crystal  symmetry  system  functional  electron affinity (EA) [eV]  expt.
RbReO4  I41/a  (112) surface, ending in O over O and O, from the bulk band edges  HSE06  2.9  -
Ca₂O(SO₄)  C2/m, no. 12  (001)-oriented surface, top layer O, then OS, from the bulk band edges  r2SCAN  2.3  -
CdGa4As4S  R3m  (11-20) surface, ending in CdGa4As4S over CdGa4As4S, from the bulk band edges  r2SCAN  4.3  -
C₁₄H₁₆N₂O₈Zn(010) surface  P1̄, no. 2  top layer half a plane of H, then O, from the bulk band edges  r2SCAN+rVV10  3.5  -
strontium copper borate(112) surface  I4/mcm, no. 140  top layer O (out of 3 O), then B, 2 O, Cu, 2 O (out of 3 O) and Sr₂Cu₂B₂O₂, from the bulk band edges  r2SCAN  4.1  -
C14H10Li2O6  P21/c  (10-3) surface, ending in H (out of C2H2O) over H (out of C2H2), C (out of C2H2O4), half a plane of C2H2, C, O (out of C2H2O), LiC, C2H2 (out of C2H2O), C4H4O4 (out of C6H6O4), C, C2HO (out of C2H2O) and LiC, from the bulk band edges  HSE06  3.7  -
spinel MgRh₂O₄(111) surface  Fd3̄m, no. 227  top layer half a plane of Rh, then Mg, from the bulk band edges  HSE06  1.3  -
CaLaAl₃O₇(100) surface  Cmm2, no. 35  top layer half a plane of O, then AlO, from the bulk band edges  r2SCAN  1.5  -
KGdPdO₃(100) surface  C2/m, no. 12  top layer O, then GdO, from the bulk band edges  r2SCAN  2.5  -
zinc telluride(110) surface  F4̄3m, no. 216  top layer ZnTe, then ZnTe, from the bulk band edges  HSE06  3.3  ZnTe (cubic, F-43m): electron affinity = 3.5 eV
MgSb2O6  P42/mnm  (100) surface, ending in 3 O over MgSb2, from the bulk band edges  r2SCAN  6.5  -
Ba₂InGaO₅(110) surface  Imma, no. 74  top layer half a plane of InO, then Ba, from the bulk band edges  r2SCAN  2.1  -
C7H5LaO7S  P-1  (010) surface, ending in O over 2 H, from the bulk band edges  r2SCAN+rVV10  3.3  -
C₉H₉ClCuN₅(100) surface  P1̄, no. 2  top layer H (out of CNH), then C (out of CH), 2 H (out of C₂H₃), C₂H (out of C₂H₃), H (out of CH), C, CN (out of CNH) and N, from the bulk band edges  r2SCAN+rVV10  2.3  -
Cs2SnI6  Fm-3m  (331) surface, ending in 2 I (out of CsI3) over CsI (out of CsI3) and Sn, from the bulk band edges  r2SCAN+rVV10  5.9  -
Ag₂Ga₂Te₃S(111̄) surface  C2, no. 5  top layer Ag, then Te, from the bulk band edges  r2SCAN+rVV10  4.3  -
CaVO₃(010) surface  P1̄, no. 2  top layer O, then VO, from the bulk band edges  HSE06  4.5  -
Mg2ScNbO6  R3  (11-20) surface, ending in O over O and O, from the bulk band edges  r2SCAN  3.1  -
CuMg₂(PO₄)₂(011) surface  P1̄, no. 2  top layer Mg, then O, from the bulk band edges  HSE06  3.8  -
Rb2Pt3US6  Fmmm  (011) surface, ending in 2 S over RbS, from the bulk band edges  HSE06  3.6  -
lithium rhenate(VII)  P1̄, no. 2  (010)-oriented surface, top layer half a plane of O, then LiO (out of Li₂ReO₂), Re, O and O, from the bulk band edges  HSE06  3.5  -
iron trigallide(111) surface  P4₂/mnm, no. 136  top layer 2 Ga, then Fe, from the bulk band edges  r2SCAN  4.1  -
ZnGeAsP  I212121  (110) surface, ending in ZnGeAs2 over ZnGeP2, from the bulk band edges  HSE06  3.8  -
ordered MgTe₀.₂Se₀.₈(001) surface  I4̄m2, no. 119  top layer half a plane of Mg, then Te, from the bulk band edges  r2SCAN+rVV10  2.7  -